Computed values

Within DFT (r2SCAN), a (001) slab of Sn₂In₂Mg₅ (ca. 12 Å thick, in the ordered crystal's own setting, outermost In sites occupied by Cd) is found to have a work function of 3.71 eV.
Within DFT-PBEsol, a (10-10)-oriented surface of Ga₃Rh₂RuSc₃ in No. 189 (6.3 Å thick film) is found to have a work function of 3.84 eV.
A (10-11)-oriented surface of In₂Ti₃ in No. 166 (3.9 Å thick film) was studied in DFT-PBEsol, where its work function equals 4.15 eV.
Within HISS, a (11-20)-oriented surface of Sc₂AsSe in No. 166 (5.7 Å thick film) is found to have a work function of 3.43 eV.
A (110)-oriented surface of AlIrTaLi in No. 216 (6.5 Å thick film) was studied in HISS, where its work function equals 3.94 eV.
Within WC, a (010)-oriented surface of CuP₄ in No. 14 (7.3 Å thick film) is found to have a work function of 5.00 eV.
Within optPBE-vdW, a (100) film of BaMgIn3 (about 7 Å thick) is found to have a work function of 3.77 eV.
A (10-10)-oriented surface of AgErSi in No. 189 (6.0 Å thick film) was studied in DFT-PBEsol, where its work function equals 3.04 eV.
The (110) surface of Mg4La2PtAg in Amm2 (5.8 Å film) was studied in HSEsol, where its work function equals 3.44 eV.
Within mBEEF, a (001)-oriented surface of NiRu₂ in No. 63 (10.5 Å thick film) is found to have a work function of 5.08 eV.
Within BLYP, a (110)-oriented surface of RhIr₅ in No. 38 (3.5 Å thick film) is found to have a work function of 4.26 eV.
Within r2SCAN+SOC, the (100) surface of W3MoC4 in Imm2 (5.8 Å film) is found to have a work function of 4.59 eV.
A (010)-oriented surface of MnZrGe in No. 62 (3.7 Å thick film) was studied in SCAN+rVV10, where its work function equals 4.09 eV.
A (010) slab of CuRuO₄ (thickness ≈ 9 Å, indexed as {100} in the underlying tetragonal cell) was studied in DFT-PBEsol, where its work function equals 6.29 eV.
Within DFT (r2SCAN), a (10-11)-oriented surface of Cu₃Ag₂ in No. 166 (7.0 Å thick film) is found to have a work function of 4.29 eV.
A (100)-oriented surface of Bi₂Rh₂Sr in No. 11 (9.6 Å thick film) was studied in hybrid DFT (HSE06), where its work function equals 3.88 eV.